{"formula": "rutile tin dioxide", "sg": "P42/mnm, No. 136", "case": "tantalum replacing tin (Ta_Sn), minimum-energy configuration at every charge state", "xc": "DD-r2SCAN", "remark": "not checked against measurements", "lowest eigenvalue of the elastic dipole tensor in charge state +1, with the Fermi level at the VBM (positive for lattice expansion) [eV]": -5.1, "intermediate principal double-force moment of the defect (elastic dipole, positive = expansive), charge +1, Fermi level at the top of the valence band [eV]": -3.5, "elastic dipole tensor, max. principal value (q = +1, EF at VBM, > 0 for expansion) [eV]": -0.5}
{"formula": "gaseous Cr(CO)4(PF3)⁺", "case": "doublet, cation of: tetracarbonyl(trifluorophosphine)chromium", "xc": "ωB97M-V//ωB97X-D3(BJ)", "remark": "a ground state's spin is unsure", "change in electronic energy from doublet to quartet [eV]": -0.02}
{"formula": "oxygen vacancy (V_O) in the vicinity of the Al2SiO5/GaN(0001) interface", "case": "depth 0.8 Å in the amorphous Al2SiO5 from interface 1 (Ga-polar (0001) GaN/a-Al2SiO5), site with 2 Al and 1 Ga neighbours", "xc": "HSE06", "remark": "one site in one model; a lower structure may be missing; this method missed its lab check", "position of the vertical +1 → +2 level above the top of the valence band of GaN [eV]": 1.17, "reorganization energy in the final charge state, q = +1 → +2 [eV]": 1.31, "mass-weighted structural difference between the equilibrium geometries in charge states +2 and +1 [amu^½ Å]": 4.4}
{"formula": "2H-aluminum nitride", "case": "pair made of zirconium replacing aluminum and scandium replacing aluminum (Zr_Al–Sc_Al), charge -1, spin 1, about Cs symmetry, nucleus: N with 3 Al at 1.87 to 1.89 Å, 1 Sc at 2.13 Å and 1 Zr at 2.71 Å, 2.71 Å from the atom with the most spin", "xc": "r2SCAN on HSE06 geometries", "¹⁴N NQCC [MHz]": -1.21, "integrated spin magnetization in the atom's Voronoi volume [electrons]": 0.068}
{"formula": "ScPtGa", "sg": "Pnma", "xc": "r2SCAN + Boltzmann transport", "remark": "this method missed its lab check", "ρa(673 K), phonon-limited [μΩ cm]": 52.1, "ρb(673 K), phonon-limited [μΩ cm]": 61.6, "electron-phonon resistivity at 673 K along [001] [μΩ cm]": 97.1, "direction-averaged phonon-limited resistivity at 673 K [μΩ cm]": 65.6}
{"formula": "a-Ga-Zn-O (cation ratio Ga:Zn = 1:5)", "case": "O atom (bonded to 1 Ga and 2 Zn; 3.60 Å from the defect) at interstitial H (charge -1; as H on metal; nearest metals Zn at 1.6 Å, Ga at 1.7 Å, Ga at 3.1 Å, Zn at 3.2 Å and Zn at 3.4 Å)", "xc": "r2SCAN", "remark": "not checked against measurements; a learned potential made the glass; usually not the lowest form at this charge; without the cell's charged background, about 0.2 eV higher per unit of positive charge; with the core hole its sign may differ", "initial-state ΔBE(O 1s) vs. the O mean in the defect-free film [eV]": -0.33, "initial-state O 1s core-level binding energy shift relative to the same atom in the defect-free structure [eV]": -0.14}
{"formula": "gas-phase abstraction WH2Cp2 + F → WHCp2 + HF", "xc": "PW6B95-D3(BJ)//ωB97X-D3(BJ)", "remark": "the same calculation in ωB97M-V missed its lab check on activation energies; strong spin-orbit coupling is left out", "ΔH‡ (298 K, doublet path, vs. separated reactants) [kJ mol⁻¹]": -189.4}
{"formula": "polar orthorhombic (Pca21) HfO2 with N on 3.12% of the anion sites and compensating vacancies on 1.56% of the O sites", "case": "(001)-oriented film, 0% biaxial strain, Hf32O61N2 supercell", "xc": "HSE06 on r2SCAN+rVV10 geometries", "remark": "not checked against measurements", "theoretical bandgap energy (counting any defect levels) [eV]": 4.80}
{"formula": "the first transition state in the aqueous cleavage of the W-O bond of WO2(OH)-OWO2OH (a cluster model of WO3) by H3PO4", "case": "4 further explicit waters, etchant at 1 mol/L, a path on which the metal first binds the new group; at this point: W-O forms", "xc": "B3LYP-D4/C-PCM", "remark": "the vibrations don't confirm a saddle", "W–O distance to the leaving group [Å]": 1.877, "modulus of the imaginary frequency ωi [cm-1]": 23, "W···O distance for the bond being formed [Å]": 2.817, "∠(forming bond, bond to LG) [deg]": 73}
{"formula": "reactant complex of the gas-phase oxidative addition Rh(acac) + HF → RhH(acac)F", "case": "triplet; acac: acetylacetonate", "xc": "r2SCAN-D4//ωB97X-D3(BJ)", "remark": "not checked against measurements; a ground state's spin is unsure", "H(298 K) − ΣH(free reactants, 298 K) [kJ mol⁻¹]": -51.2}
{"formula": "β-Si3N4(0001) bearing 6.0 NH2 groups and 6.0 NH groups per nm²", "case": "reaction N-H* + Mn(EtCp)2 → N-Mn(EtCp)* + EtCpH (first ligand exchange), 1.50 nm² supercell", "xc": "transition-state theory on r2SCAN+rVV10", "remark": "this method missed its lab check on barriers; a higher saddle may lie on the way; a spin crossing wasn't calculated", "log10 k (s⁻¹) for barrier crossing from the adsorbed state, 100 °C": -4.2, "log10 k (s⁻¹) for barrier crossing from the adsorbed state, 200 °C": -0.4, "log10 k (s⁻¹) for barrier crossing from the adsorbed state, 300 °C": 2.1, "log10 k (s⁻¹) for barrier crossing from the adsorbed state, 400 °C": 3.8}
{"formula": "W(NtBu)2(NMe2)2 adsorbed on bare bixbyite Y2O3(111)", "case": "molecular adsorption, coverage 0.52 nm⁻²", "xc": "HSE06-D3//r2SCAN+rVV10", "remark": "not checked against measurements", "adsorbate binding energy Eb (more negative = stronger binding) [eV]": -2.96}
{"formula": "adsorbed CF3C(O)2CC(CF3)O on Ir(100)", "xc": "rev-vdW-DF2", "minimum bond length from adsorbed-species oxygen to surface iridium [Å]": 2.02, "minimum bond length from adsorbed-species carbon to surface iridium [Å]": 2.05, "max. O-C bond length (adsorbate) [Å]": 1.53, "length of the longest C-C bond within the adsorbed species [Å]": 1.56, "max. C-F bond length (adsorbate) [Å]": 1.35}
{"formula": "the aqueous oxidation of the Ge-H bond of GeH3-H by H2O2 with NH3", "case": "3 further explicit waters, etchant at 1 mol/L, its parts already together, one-step oxidation", "xc": "ωB97M-V/SMD//B3LYP-D4", "remark": "this method missed its lab check", "Gibbs free energy of the reactant complex relative to the separated reactants at 25 °C [kJ mol⁻¹]": 24.3, "G_rel of the product complex (25 °C, reference: infinitely separated reactants) [kJ mol⁻¹]": -334.9}
{"formula": "a-In-Ga-O (cation ratio In:Ga = 1:5)", "case": "O atom (neighbours Ga at 1.85 Å (which has 4 O), Ga at 1.85 Å (4 O), Ga at 1.97 Å (5 O); 2.5 Å from the defect) at an O vacancy (charge 0; the missing O was bonded to 3 Ga; nearest metals Ga at 1.5 Å, Ga at 2.0 Å, Ga at 2.1 Å, In at 3.5 Å and Ga at 3.7 Å)", "xc": "r2SCAN with a full core hole", "remark": "such values missed their lab check; a learned potential made the glass", "O K-edge XAS onset shift vs. the same atom in the defect-free structure [eV]": 0.00, "change in oxygen K-edge X-ray absorption centroid energy from that of the same atom without the defect [eV]": -0.07}
{"formula": "gaseous CoCl2(NH3)", "case": "name: amminedichlorocobalt", "xc": "G0W0@ωB97X-D3(BJ)//ωB97X-D3(BJ)", "remark": "not checked against measurements", "binding energy of the occupied level numbered 7 from the HOMO, degenerate sets counted once [eV]": 11.6, "binding energy of the occupied level numbered 8 from the HOMO, degenerate sets counted once [eV]": 11.7, "binding energy of the occupied level numbered 9 from the HOMO, degenerate sets counted once [eV]": 11.8, "binding energy of the occupied level numbered 10 from the HOMO, degenerate sets counted once [eV]": 11.9, "binding energy of the occupied level numbered 11 from the HOMO, degenerate sets counted once [eV]": 12.8, "binding energy of the occupied level numbered 12 from the HOMO, degenerate sets counted once [eV]": 12.9}
{"formula": "amorphous multicomponent oxide with In, Ga and Zn cations in a mole ratio of 3:2:1", "case": "O atom (neighbours Ga at 1.88 Å (which has 4 O), Ga at 2.02 Å (5 O), In at 2.29 Å (5 O), In at 2.39 Å (6 O)), quenched sample no. 4, free of defects", "xc": "r2SCAN ΔSCF", "remark": "not checked against measurements; a learned potential made the glass", "O 1s binding energy relative to the average for oxygen in the defect-free film [eV]": 0.34}
{"formula": "vapor-phase ligand metathesis of SiF4 with TiCl4 giving SiClF3 and TiCl3F", "xc": "r2SCAN-D4//ωB97X-D3(BJ)", "remark": "not checked against measurements", "enthalpy barrier at 298 K with respect to the free reactants on the singlet potential energy surface [kJ mol⁻¹]": 85.3}
{"formula": "clean (111) surface of rhodium", "case": "band of the C-H stretch of CH3 bonded to two Rh (the lower in wavenumber of 2 such; one mode per cell) at the reacting site after the step OMe* → O* + CH3* (earlier: OMe is adsorbed alone), 1.0 nm² surface cell", "xc": "r2SCAN+rVV10", "remark": "the product may have lower forms", "d_avg of the bonds involved in the stretching mode [Å]": 1.147, "Cartesian interatomic force constant along the bond [eV/Å²]": 18.6}
{"formula": "clean (0001) surface of cobalt", "case": "Si atom (in C5H16NSi2; bonded to N and 3 C) of reacted SiMe3(NHSiMe3) (split into C5H16NSi2 (on Co) and CH3 (on Co)), areal coverage of 0.68 per square nanometer", "xc": "r2SCAN on r2SCAN+rVV10 geometries", "remark": "other products may be lower", "ground-state Bader charge of Si [e]": 2.86, "Bader charge of Si with the core hole (hole charge included) [e]": 2.13, "extra electrons in the adsorbate's Bader volumes with the core hole relative to the ground state (overestimate of charge transfer)": 0.49}
{"formula": "a-Si:H with C_H = 10 at.% (simulation cell: H12Si108)", "case": "one Xe atom, guest stationary in the most stable position of one cell, its centre 2.47 Å from the nearest atom of the empty glass, nearest guest–host pair Xe–H at 2.77 Å", "xc": "r2SCAN+rVV10", "remark": "a learned potential made the glass", "net charge on the Xe atom by Bader partitioning [e]": 0.02, "displacement of the most displaced atom of the amorphous host [Å]": 0.34, "glass strain energy [eV]": 0.15}
{"formula": "loss of one H atom from adsorbed CH3CH2OH to the Mo(110) surface, leaving CH3CHOH* and H*, at a chlorine precoverage of 8.9 atoms per nm²", "case": "supercell area of 1.12 nm²", "xc": "rev-vdW-DF2", "remark": "this method missed its lab check on clean surfaces' barriers; the layer rearranges into a higher form than its reference, and a lower one may exist; only an estimate, as no saddle converged; it binds differently on the clean surface", "difference in gas-referenced transition-state energy between the covered and clean surfaces (covered − clean) [eV]": 1.40}
{"formula": "the aqueous cleavage of the Si-N bond of Si(NH2)3-NH2 (a cluster model of silicon nitride) by H3PO4", "case": "no further explicit waters, etchant at 1 mol/L, associative path", "xc": "LC-ωPBE-D3(BJ)/SMD//B3LYP-D4", "remark": "this method missed its lab check; the change with temperature is unreliable; ωB97M-V's Si-N barriers are far below those from measured etch rates", "log10 of the Eyring rate constant per bond (s⁻¹) at 80 °C and 1 M etchant": 7.2, "log10 of the Eyring rate constant per bond (s⁻¹) at 160 °C and 1 M etchant": 8.7}
{"formula": "gaseous Ta(CH3CH2O)F4", "xc": "ωB97X-D3(BJ)", "μ [D]": 4.43}
{"formula": "rutile TiO2", "sg": "P42/mnm", "case": "Ru on Ti's site, net spin 3 μB at charge +1 and 2 μB at charge 0, in a metastable form at charge +1", "xc": "r2SCAN", "remark": "depends on the cell's size; such values missed their lab check", "lattice relaxation energy in charge state +1, starting from the relaxed structure of charge state 0 [eV]": 0.76, "SHR in charge state +1, from the geometry of charge state 0": 14, "effective phonon frequency ħΩ for charge state +1 in the +1/0 configuration coordinate diagram [meV]": 44, "lattice relaxation energy in charge state 0, starting from the relaxed structure of charge state +1 [eV]": 0.73, "SHR in charge state 0, from the geometry of charge state +1": 14, "effective phonon frequency ħΩ for charge state 0 in the +1/0 configuration coordinate diagram [meV]": 42}
{"formula": "YAG (Y3Al5O12)", "sg": "Ia-3d", "case": "Cu on Y's site", "xc": "DD-RSH-CAM", "remark": "this method missed its lab check on levels", "emission bandwidth at room temperature for electron capture by a center of charge 0 [eV]": 0.83}
{"formula": "OsSi", "sg": "Pm-3m", "case": "free-standing 0.94 nm diameter [111] nanowire, 28 atoms per repeat, as Os14Si14", "xc": "PBEsol + non-self-consistent spin-orbit coupling on rescaled r2SCAN geometries", "N(EF) [states/(eV atom)]": 0.850}
{"formula": "vanadium carbide", "sg": "Fm-3m, No. 225", "case": "F bound to the V vacancy, F surrounded by 5 V and 10 C, with matrix C pushed off the regular sites", "xc": "r2SCAN", "remark": "run without spin, though r2SCAN would give the crystal moments; rough, from a coarse k-mesh", "relaxation volume ΔV_rel [Å^3]": 2.6}
{"formula": "hydroxylated α-Al2O3(0001) (5.1 terminal OH/nm², 5.1 bridging OH/nm²)", "case": "C atom (bonded to 3 H and C; 2.4 Å above the adsorbate-free surface's top heavy atom) of intact adsorbed acetylacetone (enol), areal coverage of 0.73 per square nanometer", "xc": "r2SCAN on r2SCAN+rVV10 geometries", "remark": "a bond of the surface opens", "ground-state Bader charge of C [e]": 0.00, "Bader charge of C with the core hole (hole charge included) [e]": -1.11, "extra electrons in the adsorbate's Bader volumes with the core hole relative to the ground state (overestimate of charge transfer)": 0.09}
{"formula": "alpha-quartz silica", "sg": "P3221, No. 154", "case": "pair made of a copper interstitial defect and carbon replacing oxygen (Cu_i–C_O), minimum-energy configuration at every charge state", "xc": "DD-r2SCAN", "remark": "not checked against measurements", "V_rel (q = 0) [Å^3]": 27.1}
{"formula": "amorphous multicomponent oxide with In, Ga and Zn cations in a mole ratio of 1:1:2", "case": "O atom (neighbours Zn at 1.98 Å (which has 4 O), Zn at 2.07 Å (4 O), In at 2.14 Å (6 O), In at 2.24 Å (5 O)), non-defective cell, melt-quench realization 6, spectrum broadened by 1 eV, photon energies calibrated using the experimental ZnO peak", "xc": "r2SCAN with half a core hole", "remark": "not checked against measurements; a learned potential made the glass", "O K-edge XAS peak cross-section (1st of 3 peaks) [Mb]": 0.86, "O K-edge XANES peak height (absolute cross section, 2nd of 3 peaks) [Mb]": 1.09, "σ_peak (O K-edge XAS, peak 3 of 3) [Mb]": 0.47}
{"formula": "reaction Ru(CH2CHCHCH2)(CO)3* + O* → Ru(CH2CHCHCH2)(CO)2* + CO2* on Ru(0001) precovered with 10.1 O per nm²", "case": "supercell area of 1.59 nm²", "xc": "harmonic transition-state theory on RPBE//rev-vdW-DF2", "remark": "a ligand is bound by another atom than usual; the barrier may be too high, as the path starts above the reactants' lowest state; the barrier may be too low, as DFT didn't follow the whole path; a lower path may have been missed; may be too fast, as any rise to the separated fragments isn't counted", "log₁₀(k1/s⁻¹), forward step, per site with θ = 1 for each adsorbed reactant, T = 200 °C": 3.5, "log₁₀(k1/s⁻¹), forward step, per site with θ = 1 for each adsorbed reactant, T = 300 °C": 5.6, "log₁₀(k1/s⁻¹), forward step, per site with θ = 1 for each adsorbed reactant, T = 400 °C": 7.1}